Q: What does r²SCAN give for Ca8AgIn2 (space group C2/m)?
A: The electrons per atom (filled shells, Ag 4d) is 9.9, the band centre from the Fermi level (filled shells, Ag 4d) is -4.78 eV, the electrons per atom (filled shells, In 5s) is 1.7, the band centre from the Fermi level (filled shells, In 5s) is -5.19 eV, the electrons per atom (filled shells, In 5p) is 3.9 and the band centre from the Fermi level (filled shells, In 5p) is -1.11 eV.

Q: What does r²SCAN give for Zr3Mn8Al (space group P3m1)?
A: The electrons per atom (filled shells, Zr 4d) is 3.3, the band centre from the Fermi level (filled shells, Zr 4d) is -1.81 eV, the electrons per atom (filled shells, Mn 3d) is 5.7, the band centre from the Fermi level (filled shells, Mn 3d) is -2.79 eV, the electrons per atom (filled shells, Al 3p) is 2.7 and the band centre from the Fermi level (filled shells, Al 3p) is -2.91 eV.

Q: What does r²SCAN give for CaPd4Sn6 (space group I-42m)?
A: The electrons per atom (filled shells, Pd 4d) is 9.4, the band centre from the Fermi level (filled shells, Pd 4d) is -3.88 eV, the electrons per atom (filled shells, Sn 5s) is 1.5, the band centre from the Fermi level (filled shells, Sn 5s) is -7.56 eV, the electrons per atom (filled shells, Sn 5p) is 2.6 and the band centre from the Fermi level (filled shells, Sn 5p) is -3.24 eV.

Q: What does r²SCAN give for K2Mo3O10 (space group C2/c)?
A: The electrons per atom (filled shells, K 3p) is 6.0, the band centre from the valence band top (filled shells, K 3p) is -10.66 eV, the electrons per atom (filled shells, Mo 4d) is 3.4, the band centre from the valence band top (filled shells, Mo 4d) is -3.57 eV, the electrons per atom (filled shells, O 2p) is 4.7 and the band centre from the valence band top (filled shells, O 2p) is -1.90 eV.

Q: What does r2SCAN+rVV10 give for Ba8RhPt2 (space group C2/m)?
A: The electrons per atom (filled shells, Ba 5p) is 6.0, the band centre from the Fermi level (filled shells, Ba 5p) is -14.23 eV, the electrons per atom (filled shells, Rh 4d) is 9.1, the band centre from the Fermi level (filled shells, Rh 4d) is -2.00 eV, the electrons per atom (filled shells, Pt 5d) is 9.5 and the band centre from the Fermi level (filled shells, Pt 5d) is -2.80 eV.

Q: What does r²SCAN give for Mg2In8Sn (space group P4/mmm)?
A: The electrons per atom (filled shells, In 5s) is 1.3, the band centre from the Fermi level (filled shells, In 5s) is -4.96 eV, the electrons per atom (filled shells, In 5p) is 2.0, the band centre from the Fermi level (filled shells, In 5p) is -3.46 eV, the electrons per atom (filled shells, Sn 5s) is 1.5 and the band centre from the Fermi level (filled shells, Sn 5s) is -6.72 eV.

Q: What does r²SCAN give for CaLaIn2 (space group Fm-3m)?
A: The electrons per atom (filled shells, La 5d) is 2.3, the band centre from the Fermi level (filled shells, La 5d) is -2.11 eV, the electrons per atom (filled shells, La 4f) is 0.2, the band centre from the Fermi level (filled shells, La 4f) is -0.85 eV, the electrons per atom (filled shells, In 5s) is 1.3 and the band centre from the Fermi level (filled shells, In 5s) is -5.44 eV.

Q: What does r2SCAN+rVV10 give for RbYbInTe3 (space group Cmcm)?
A: The electrons per atom (filled shells, Rb 4p) is 6.0, the band centre from the Fermi level (filled shells, Rb 4p) is -12.57 eV, the electrons per atom (filled shells, Yb 5d) is 1.6, the electrons per atom (filled shells, Yb 4f) is 13.8, the band centre from the Fermi level (filled shells, Yb 4f) is -0.30 eV and the electrons per atom (filled shells, In 5s) is 1.1.